Computed values

Crystal, Space group, Case, Method, Remark, Result
monoclinic zirconia, -, "Nb on the Zr site, charge 0, spin 1/2, about C1 symmetry, nucleus: Zr with 7 O at 2.05 to 2.28 Å, 3.43 Å from the atom with the most spin", HSE06, -, net spin on the atom (in its Voronoi cell) 0.007 electrons; net s spin on the atom (in its PAW sphere) 0.002 electrons; net d spin on the atom (in its PAW sphere) 0.005 electrons
perovskite CaTiO3 with 1 Zn for Ti and 1 O vacancy in 8 formula units, -, "lowest arrangement found, stress-free, space group P1, pseudocubic axes a ≤ b ≤ c, single domain at 0 K and fixed strain", PBEsol, "the same calculation in r2SCAN+rVV10 missed its lab check; the cell is polar, so this may be a frozen ferroelectric's response; r2SCAN+rVV10 overestimates undoped CaTiO3's permittivity", "permittivity between fields of ±1 MV/cm (along b) 128; polarization induced by 1 MV/cm (along b, in the stiffer sense) 8.29 μC/cm²; energy density stored at 1 MV/cm (along b, in the stiffer sense) 3.52 J/cm³; polarization induced by 1 MV/cm (along b, in the softer sense) 14.23 μC/cm²; energy density stored at 1 MV/cm (along b, in the softer sense) 4.99 J/cm³"
amorphous indium zinc oxide with an atomic In:Zn ratio of 5:1, -, "O atom (bonded to 4 In; 2.99 Å from the defect) at an O vacancy with one H 2.3 Å away (charge -1; as H on metal; the missing O was bonded to 1 In and 2 Zn; the metals nearest to the vacant site are Zn at 1.5 Å, Zn at 1.6 Å, In at 1.8 Å, In at 3.0 Å and In at 3.7 Å)", r2SCAN, "such values missed their lab check; a learned potential made the glass; it may ionize in a larger cell; metals trap two of the electrons, and in HSE06 such forms are almost never as stable as charge +1", quadrupole coupling C_Q of ¹⁷O -1.12 MHz; field-gradient asymmetry η 0.26
bixbyite indium oxide, -, "Co on the In site, charge -1, spin 3/2, on the In site with 6 O at a mean 2.19 Å, about C2 symmetry, nucleus: In with 6 O at 2.11 to 2.25 Å, 3.83 Å from the atom with the most spin, mean of 2 alike", PBEsol on HSE06 geometries, -, quadrupole coupling eQVzz/h of ¹¹⁵In 124 MHz; net spin on the atom (in its Voronoi cell) 0.003 electrons
hexagonal lanthanum oxide, "P-3m1, no. 164", "vanadium on the La site, net spin 2 μB at charge 0 and 3 μB at charge -1", r2SCAN, -, mass-weighted displacement ΔQ between the charge states (0/-1) 6.85 amu^½ Å; largest displacement of an atom between the charge states (0/-1) 0.80 Å
pristine Al(111) slab, -, "band of the antisymmetric deformation of CH3 bonded to C (5 modes per cell) at the reacting site after the step Ru(dmbd)(CO)3 → Ru(dmbd)(CO)2* + CO* (dmbd = 2,3-dimethylbutadiene), 1.1 nm² cell", rev-vdW-DF2, such values missed their lab check in r2SCAN+rVV10; the product may have lower forms, harmonic wavenumber (intensity-weighted mean) 1420 cm-1
reaction Al(CH3)2Cl* → Al(CH3)Cl* + CH3* on Al-terminated γ-TiAl(110) precovered with 6.6 I per nm², -, 1.37 nm² cell, optB88-vdW//rev-vdW-DF2, "the same calculation in rev-vdW-DF2 missed its lab check on clean surfaces' barriers; the surface itself rearranges; the layer rearranges into a higher form than its reference, and a lower one may exist; an adsorbed state may be short-lived; the saddle has no imaginary mode on a rigid slab; may include a further rebuilding of the surface", activation barrier from the adsorbed reactant 2.43 eV
CH3O* → HCHO* + H* on Rh(100), -, -, r2SCAN+rVV10//rev-vdW-DF2, the same calculation in rev-vdW-DF2 missed its lab check, activation barrier from the adsorbed reactant 0.47 eV
surface reaction HCOOH* → CHOH* + O* over Ru(10-15) at a chd coverage of 1.2 per nm², -, "1.69 nm² cell, chd: 1,3-cyclohexadiene", rev-vdW-DF2, this method missed its lab check on clean surfaces' barriers, activation barrier from the adsorbed reactant 0.65 eV; reverse activation barrier from the separately adsorbed products 1.53 eV
a-InGaZnO (In:Ga:Zn = 5:1:6), -, "Zn atom (neighbours O at 1.89, 1.94, 2.02 and 2.08 Å; nearest metal In at 2.90 Å), defect-free, quenched sample 6", LAK ΔSCF on r2SCAN geometries, not checked against measurements; a learned potential made the glass, core-level Zn 2p binding-energy shift (relative to its element's mean in the defect-free film) 0.14 eV
"Ir(111), with a quarter layer of O in fcc hollows (2×2)", -, "C atom (bonded to 2 H and 2 C; one of 5 alike) of intact adsorbed (1,5-cyclooctadiene)(ethylcyclopentadienyl)iridium, coverage 0.98 per nm²", r2SCAN ΔSCF on r2SCAN+rVV10 geometries, not checked against measurements, "initial-state part of the C 1s shift (relative to C bonded to 2 H and 2 C in gaseous Ir(EtCp)(cod), a mean over 5 such atoms, after adding the adsorbate-free surface's work function) 1.93 eV"
rutile germanium dioxide, "P42/mnm, no. 136", "W on the Ge site, charge +1, spin 1/2, about D2h symmetry, nucleus: W with 6 O at 1.92 to 1.94 Å, part of the defect and with the most spin", r2SCAN on HSE06 geometries, -, net spin on the atom (in its Voronoi cell) 0.733 electrons